Simulation summary

the reaction HI* → H* + I* on Ru(0001) precovered with 1.3 PhEt per nm², 1.59 nm² cell, PhEt: ethylbenzene
functional: harmonic transition-state theory on RPBE//rev-vdW-DF2
remark: any barrier to entering the layer is left out
log10 of the reactive sticking coefficient at 300 °C, neglecting site blocking by the layer: -4.0

dissociation of adsorbed N₂H₄ into adsorbed NH₂NH and H on F-precovered Rh(111) (11.9 F atoms per nm²), cell cross-section 1.01 nm^2
functional: harmonic transition-state theory on r2SCAN+rVV10//rev-vdW-DF2
remark: the same calculation in rev-vdW-DF2 missed its lab check on clean surfaces' barriers; a lower path, on which other bonds change too, may exist; any barrier to entering the layer is left out; the slab's lower magnetic state isn't used
log10 of the reactive sticking coefficient at 300 °C, neglecting site blocking by the layer: 0.0

elementary step CH₃CH(CH₃)OH* → CH₃CH(CH₂)OH* + H* on Mo(110) precovered with 2.3 cyclopentadienyl groups per nm², cell cross-section 1.75 nm^2
functional: harmonic transition-state theory on r2SCAN+rVV10//rev-vdW-DF2
remark: the same calculation in rev-vdW-DF2 missed its lab check on clean surfaces' barriers; any barrier to entering the layer is left out; may be too fast, as any rise to the separated fragments isn't counted
log10 of the reactive sticking coefficient at 300 °C, neglecting site blocking by the layer: -2.0

the reaction CH3CH(CH3)OH* → CH3C(CH3)OH* + H* on Ir(111) precovered with 1.9 (EtCp) per nm², 1.61 nm² cell
functional: harmonic transition-state theory on optB88-vdW//rev-vdW-DF2
remark: the same calculation in rev-vdW-DF2 missed its lab check on clean surfaces' barriers; any barrier to entering the layer is left out; may be too fast, as any rise to the separated fragments isn't counted
log10 of the reactive sticking coefficient at 300 °C, neglecting site blocking by the layer: -3.3